Simulation summary

formula; system; functional; result
the transition state in the aqueous cleavage of the Si-H bond of SiH(SiH3)2-H (a cluster model of silicon) by HF with HCl; "3 further explicit waters, etchant at 1 mol/L, its parts already together, direct path with no adduct; at this point: Si-F forms, Si-H breaks and 3 H transfers"; ωB97M-V/SMD//B3LYP-D4; "Wiberg bond order between the central Si and the leaving H 0.43; intrinsic atomic orbital partial charge on the central silicon atom 0.51 e; IAO-derived partial atomic charge on the H being displaced -0.26 e; Wiberg bond order (WBO) of the forming silicon–fluorine bond 0.36"
second transition state in the aqueous cleavage of the Si-H bond of Si(OH)F2-H by water; "3 further explicit waters, in pure water, associative path; at this point: Si-H breaks and 3 H transfers"; ωB97M-V/SMD//B3LYP-D4; "Wiberg bond order between the central Si and the leaving H 0.36; intrinsic atomic orbital partial charge on the central silicon atom 1.90 e; IAO-derived partial atomic charge on the H being displaced -0.27 e"
second transition state in the aqueous cleavage of the Si-H bond of Si(OSiH3)2(SiH3)-H (a cluster model of silicon's native oxide) by HF; "3 further explicit waters, etchant at 1 mol/L, associative path; at this point: Si-H breaks and H transfer"; ωB97M-V/SMD//B3LYP-D4; "Wiberg bond order between the central Si and the leaving H 0.36; intrinsic atomic orbital partial charge on the central silicon atom 1.42 e; IAO-derived partial atomic charge on the H being displaced -0.27 e"
first transition state in the aqueous oxidation of the Si-H bond of Si(SiH3)(NH2)(OH)-H (a cluster model of silicon with nitrogen) by HO2⁻; "3 further explicit waters, etchant at 1 mol/L, multistep oxidation; at this point: Si-O forms"; ωB97M-V/SMD//B3LYP-D4; "Wiberg bond order between the central Si and the leaving H 0.83; intrinsic atomic orbital partial charge on the central silicon atom 1.15 e; IAO-derived partial atomic charge on the H being displaced -0.24 e; Wiberg bond order (WBO) of the forming silicon–oxygen bond 0.17"
third transition state in the aqueous cleavage of the Si-H bond of Si(OSiH3)3-H (a cluster model of silicon's native oxide) by HF2⁻; "3 further explicit waters, etchant at 1 mol/L, associative path; at this point: Si-H breaks and H transfer"; ωB97M-V/SMD//B3LYP-D4; "Wiberg bond order between the central Si and the leaving H 0.32; intrinsic atomic orbital partial charge on the central silicon atom 1.84 e; IAO-derived partial atomic charge on the H being displaced -0.24 e"
the first intermediate in the aqueous cleavage of the Si-H bond of Si(OSiH3)3-H (a cluster model of silicon's native oxide) by NH2O⁻; "3 further explicit waters, etchant at 1 mol/L, associative path; at this point: adduct"; ωB97M-V/SMD//B3LYP-D4; "Wiberg bond order between the central Si and the leaving H 0.79; intrinsic atomic orbital partial charge on the central silicon atom 1.60 e; IAO-derived partial atomic charge on the H being displaced -0.24 e"
intermediate in the aqueous cleavage of the Si-H bond of Si(SiH3)(OH)2-H (a cluster model of silicon) by HF; "3 further explicit waters, etchant at 1 mol/L, associative path; at this point: adduct"; ωB97M-V/SMD//B3LYP-D4; "Wiberg bond order between the central Si and the leaving H 0.85; intrinsic atomic orbital partial charge on the central silicon atom 1.28 e; IAO-derived partial atomic charge on the H being displaced -0.23 e; WBI(Si–F, new bond) 0.42"
first transition state in the aqueous cleavage of the Si-H bond of SiH(SiH3)2-H (a cluster model of silicon) by NH2O⁻; "3 further explicit waters, etchant at 1 mol/L, associative path; at this point: Si-O forms"; ωB97M-V/SMD//B3LYP-D4; "Wiberg bond order between the central Si and the leaving H 0.87; intrinsic atomic orbital partial charge on the central silicon atom 0.26 e; IAO-derived partial atomic charge on the H being displaced -0.20 e; Wiberg bond order (WBO) of the forming silicon–oxygen bond 0.12"
the intermediate in the aqueous oxidation of the Si-H bond of Si(OH)3-H by H2O2; "3 further explicit waters, etchant at 1 mol/L, multistep oxidation; at this point: adduct"; ωB97M-V/SMD//B3LYP-D4; "Wiberg bond order between the central Si and the leaving H 0.81; intrinsic atomic orbital partial charge on the central silicon atom 1.63 e; IAO-derived partial atomic charge on the H being displaced -0.26 e"
transition state in the aqueous cleavage of the Si-H bond of Si(SiH3)(SnH3)(OH)-H (a cluster model of SiGeSn) by HF2⁻; "3 further explicit waters, etchant at 1 mol/L, direct path with no adduct; at this point: Si-F forms, Si-H breaks and 3 H transfers"; ωB97M-V/SMD//B3LYP-D4; "Wiberg bond order between the central Si and the leaving H 0.21; intrinsic atomic orbital partial charge on the central silicon atom 0.95 e; IAO-derived partial atomic charge on the H being displaced -0.26 e; Wiberg bond order (WBO) of the forming silicon–fluorine bond 0.47"
intermediate in the aqueous cleavage of the Si-H bond of Si(OH)3-H by HF; "3 further explicit waters, etchant at 1 mol/L, associative path; at this point: adduct"; ωB97M-V/SMD//B3LYP-D4; "Wiberg bond order between the central Si and the leaving H 0.82; intrinsic atomic orbital partial charge on the central silicon atom 1.67 e; IAO-derived partial atomic charge on the H being displaced -0.25 e; WBI(Si–F, new bond) 0.47"
SiF3–H in an aqueous environment; prior to attack on the bond marked by the dash; ωB97M-V/SMD//B3LYP-D4; "Wiberg bond order between the central Si and the leaving H 0.87; intrinsic atomic orbital partial charge on the central silicon atom 1.90 e; IAO-derived partial atomic charge on the H being displaced -0.18 e; E(HOMO) -13.462 eV; energy of the lowest unoccupied molecular orbital (which may be diffuse) 1.014 eV"
first transition state in the aqueous cleavage of the Si-H bond of Si(AsH2)(SiH3)(OH)-H (a cluster model of silicon with arsenic) by water; "3 further explicit waters, in pure water, associative path; at this point: Si-O forms and 2 H transfers"; ωB97M-V/SMD//B3LYP-D4; "Wiberg bond order between the central Si and the leaving H 0.76; intrinsic atomic orbital partial charge on the central silicon atom 0.92 e; IAO-derived partial atomic charge on the H being displaced -0.29 e; Wiberg bond order (WBO) of the forming silicon–oxygen bond 0.47"